Computed values

Q: What does DD-PBE0 give for fluorine substituting for oxygen in amorphous InGaZnO4 (at the position of a host O atom formerly bound to In (2.05 Å), In (2.06 Å) and In (2.12 Å)) (remark: a learned potential made the glass; not checked against measurements; one site in one model; includes a lasting rearrangement of the glass)?
A: The transition level ε(+/−) measured down from the CBM is -0.77 eV.